Calculated properties

* amorphous InGaZnO_x (In/Ga/Zn molar ratio 1/3/2), Zn atom (bonded to 5 O at 1.94 to 2.41 Å), pristine structure from quench run 2: HSE06 on r2SCAN geometries (remark: such values missed their lab check; a learned potential made the glass) ⁶⁷Zn quadrupole coupling constant (C_Q) 27.0 MHz
* indium zinc oxide (amorphous, 1 In per 1 Zn), Zn atom (bonded to 5 O; 2.37 Å from the defect) at interstitial H (charge -1; as a hydroxyl; nearest metals Zn at 2.4 Å, Zn at 2.4 Å, Zn at 2.5 Å, In at 2.7 Å and In at 3.0 Å): r²SCAN (remark: such values missed their lab check; a learned potential made the glass; it may ionize in a larger cell; metals trap two of the electrons, and in HSE06 such forms are almost never as stable as charge +1) ⁶⁷Zn quadrupole coupling constant (C_Q) 22.5 MHz, quadrupolar asymmetry parameter η_Q 0.77
* amorphous InGaZnO4 (a-InGaZnO4), Zn atom (bonded to 4 O; 3.68 Å from the defect) at an O vacancy (charge 0; the missing O was bonded to 2 Ga and 1 Zn; nearest metals Ga at 1.4 Å, Ga at 1.5 Å, Zn at 2.8 Å, In at 2.9 Å and In at 3.4 Å): r²SCAN (remark: such values missed their lab check; a learned potential made the glass; includes a lasting rearrangement of the glass) ⁶⁷Zn quadrupole coupling constant (C_Q) 24.7 MHz, quadrupolar asymmetry parameter η_Q 0.73
* amorphous InGaZnO_x (In/Ga/Zn molar ratio 1/1/4), Zn atom (bonded to 6 O; 3.35 Å from the defect) at an O vacancy holding one H (charge +1; as H on metal; the missing O was bonded to 1 In and 3 Zn; nearest metals Zn at 1.9 Å, Zn at 1.9 Å, Zn at 1.9 Å, In at 2.4 Å and Zn at 3.4 Å): HSE06 on r2SCAN geometries (remark: such values missed their lab check; a learned potential made the glass) ⁶⁷Zn quadrupole coupling constant (C_Q) 14.9 MHz
* amorphous In-Ga-Zn oxide (In:Ga:Zn = 2:2:1), Zn atom (bonded to 4 O; 3.35 Å from the defect) at interstitial H (charge +1; as a hydroxyl; nearest metals Ga at 2.2 Å, Ga at 2.5 Å, Ga at 2.7 Å, In at 2.8 Å and Ga at 3.3 Å): r²SCAN (remark: such values missed their lab check; a learned potential made the glass) ⁶⁷Zn quadrupole coupling constant (C_Q) -24.8 MHz, quadrupolar asymmetry parameter η_Q 0.60
* indium zinc oxide (amorphous, 1 In per 3 Zn), Zn atom (bonded to 4 O; 3.00 Å from the defect) at an O vacancy holding one H (charge -1; as H on metal; the missing O was bonded to 3 In and 1 Zn; nearest metals In at 1.7 Å, Zn at 2.0 Å, Zn at 2.2 Å, Zn at 2.7 Å and Zn at 3.0 Å): HSE06 on r2SCAN geometries (remark: such values missed their lab check; a learned potential made the glass; it may ionize in a larger cell; metals trap two of the electrons, and in HSE06 such forms are almost never as stable as charge +1) ⁶⁷Zn quadrupole coupling constant (C_Q) -21.7 MHz
* amorphous InGaZnO_x (In/Ga/Zn molar ratio 1/1/2), Zn atom (bonded to 4 O; 3.87 Å from the defect) at an O vacancy (charge +2; the missing O was bonded to 1 In and 3 Zn; nearest metals Zn at 2.0 Å, Zn at 2.0 Å, Zn at 2.3 Å, In at 2.4 Å and In at 3.3 Å): LAK on r2SCAN geometries (remark: such values missed their lab check; a learned potential made the glass; includes a lasting rearrangement of the glass) ⁶⁷Zn quadrupole coupling constant (C_Q) -22.5 MHz
* amorphous InGaZnO_x (In/Ga/Zn molar ratio 5/1/3), Zn atom (neighbours O at 1.93, 1.96, 1.99 and 2.00 Å; nearest metal Zn at 2.94 Å; 2.61 Å from the defect) at interstitial H (charge +1; as a hydroxyl; nearest metals Zn at 2.6 Å, In at 2.8 Å, Zn at 2.8 Å, In at 2.9 Å and Ga at 3.0 Å): r²SCAN (remark: such values missed their lab check; a learned potential made the glass; includes a lasting rearrangement of the glass) ⁶⁷Zn quadrupole coupling constant (C_Q) 17.0 MHz, quadrupolar asymmetry parameter η_Q 0.79
* indium zinc oxide (amorphous, 1 In per 2 Zn), Zn atom (bonded to 4 O; 3.45 Å from the defect) at an O vacancy holding two H (charge +2; as one H on metal and a hydroxyl; the missing O was bonded to 2 In and 2 Zn; nearest metals Zn at 1.9 Å, In at 2.0 Å, In at 2.3 Å, Zn at 3.0 Å and Zn at 3.5 Å): HSE06 on r2SCAN geometries (remark: such values missed their lab check; a learned potential made the glass) ⁶⁷Zn quadrupole coupling constant (C_Q) -28.1 MHz
* gallium zinc oxide (amorphous, 1 Ga per 1 Zn), Zn atom (bonded to 4 O; 3.29 Å from the defect) at an O vacancy (charge 0; the missing O was bonded to 2 Ga and 1 Zn; nearest metals Ga at 1.4 Å, Zn at 1.8 Å, Ga at 2.1 Å, Ga at 3.3 Å and Zn at 3.3 Å): LAK on r2SCAN geometries (remark: such values missed their lab check; a learned potential made the glass) ⁶⁷Zn quadrupole coupling constant (C_Q) 31.7 MHz
* amorphous In-Ga-Zn oxide (In:Ga:Zn = 1:4:1), Zn atom (bonded to 5 O; 3.78 Å from the defect) at an O vacancy (charge +2; the missing O was bonded to 2 In and 1 Ga; nearest metals Ga at 2.2 Å, In at 2.5 Å, In at 2.6 Å, Ga at 3.1 Å and In at 3.4 Å): LAK on r2SCAN geometries (remark: such values missed their lab check; a learned potential made the glass) ⁶⁷Zn quadrupole coupling constant (C_Q) 14.8 MHz
* amorphous InGaZnO_x (In/Ga/Zn molar ratio 5/1/6), Zn atom (neighbours O at 1.93, 1.96, 2.16 and 2.30 Å; H at 1.65 Å; nearest metal Zn at 2.95 Å; 1.65 Å from the defect) at an O vacancy holding two H (charge +2; as one H on metal and a hydroxyl; the missing O was bonded to 1 In and 3 Zn; nearest metals Zn at 1.8 Å, In at 2.0 Å, Zn at 2.4 Å, Zn at 2.4 Å and In at 3.6 Å): r²SCAN (remark: such values missed their lab check; a learned potential made the glass; includes a lasting rearrangement of the glass) ⁶⁷Zn quadrupole coupling constant (C_Q) -21.2 MHz, quadrupolar asymmetry parameter η_Q 0.29
* amorphous InGaZnO_x (In/Ga/Zn molar ratio 3/1/2), Zn atom (bonded to 4 O; 3.66 Å from the defect) at interstitial H (charge -1; as a hydroxyl; nearest metals Ga at 2.4 Å, In at 2.6 Å, In at 2.7 Å, Zn at 3.3 Å and In at 3.6 Å): LAK on r2SCAN geometries (remark: such values missed their lab check; a learned potential made the glass; it may ionize in a larger cell; metals trap two of the electrons, and in HSE06 such forms are almost never as stable as charge +1) ⁶⁷Zn quadrupole coupling constant (C_Q) 24.5 MHz
* amorphous In-Ga-Zn oxide (In:Ga:Zn = 2:1:1), Zn atom (bonded to 5 O; 2.62 Å from the defect) at an O vacancy holding one H (charge +1; as H on metal; the missing O was bonded to 2 In and 1 Ga; nearest metals In at 2.1 Å, In at 2.4 Å, Zn at 2.6 Å, Ga at 2.7 Å and Zn at 3.1 Å): LAK on r2SCAN geometries (remark: such values missed their lab check; a learned potential made the glass) ⁶⁷Zn quadrupole coupling constant (C_Q) 2.1 MHz
* amorphous InGaZnO_x (In/Ga/Zn molar ratio 1/3/6), Zn atom (bonded to 4 O; 3.67 Å from the defect) at interstitial H (charge -1; as a hydroxyl; nearest metals Zn at 2.4 Å, Ga at 2.4 Å, Zn at 2.6 Å, Ga at 2.9 Å and Zn at 3.2 Å): r²SCAN (remark: such values missed their lab check; a learned potential made the glass; it may ionize in a larger cell; metals trap two of the electrons, and in HSE06 such forms are almost never as stable as charge +1) ⁶⁷Zn quadrupole coupling constant (C_Q) 34.4 MHz, quadrupolar asymmetry parameter η_Q 0.61
* amorphous In-Zn oxide (In:Zn = 1:5), Zn atom (bonded to 4 O; 2.54 Å from the defect) at interstitial H (charge +1; as a hydroxyl; nearest metals Zn at 2.3 Å, Zn at 2.4 Å, Zn at 2.4 Å, Zn at 2.5 Å and Zn at 2.9 Å): r²SCAN (remark: such values missed their lab check; a learned potential made the glass; includes a lasting rearrangement of the glass) ⁶⁷Zn quadrupole coupling constant (C_Q) 18.0 MHz, quadrupolar asymmetry parameter η_Q 0.36
* amorphous In-Ga-Zn oxide (In:Ga:Zn = 4:2:3), Zn atom (with a share of the trapped electrons; neighbours O at 1.94, 2.11 and 2.11 Å; nearest metal Ga at 2.46 Å; 4.82 Å from the defect) at interstitial H (charge -1; as a hydroxyl; nearest metals In at 2.3 Å, In at 2.5 Å, Zn at 2.5 Å, In at 2.6 Å and In at 2.8 Å): HSE06 on r2SCAN geometries (remark: such values missed their lab check; a learned potential made the glass; metals trap two of the electrons, and in HSE06 such forms are almost never as stable as charge +1; the sign means little, as η is near 1) ⁶⁷Zn quadrupole coupling constant (C_Q) -23.1 MHz, quadrupolar asymmetry parameter η_Q 0.88
* amorphous InGaZnO_x (In/Ga/Zn molar ratio 2/1/2), Zn atom (bonded to 5 O; 3.87 Å from the defect) at an O vacancy (charge 0; the missing O was bonded to 2 In and 2 Zn; nearest metals In at 2.0 Å, In at 2.2 Å, Zn at 2.6 Å, Zn at 3.1 Å and In at 3.7 Å): r²SCAN (remark: such values missed their lab check; a learned potential made the glass; it may ionize in a larger cell) ⁶⁷Zn quadrupole coupling constant (C_Q) 21.1 MHz, quadrupolar asymmetry parameter η_Q 0.79
* amorphous InGaZnO_x (In/Ga/Zn molar ratio 3/1/1), Zn atom (bonded to 4 O at 1.91 to 2.31 Å), pristine structure from quench run 3: LAK on r2SCAN geometries (remark: such values missed their lab check; a learned potential made the glass) ⁶⁷Zn quadrupole coupling constant (C_Q) 40.5 MHz
* amorphous InGaZnO_x (In/Ga/Zn molar ratio 1/2/1), Zn atom (bonded to 5 O; 2.41 Å from the defect) at interstitial H (charge -1; as a hydroxyl; nearest metals Zn at 2.3 Å, Zn at 2.4 Å, Ga at 2.5 Å, In at 2.7 Å and In at 3.0 Å): HSE06 on r2SCAN geometries (remark: such values missed their lab check; a learned potential made the glass; metals trap two of the electrons, and in HSE06 such forms are almost never as stable as charge +1) ⁶⁷Zn quadrupole coupling constant (C_Q) 17.3 MHz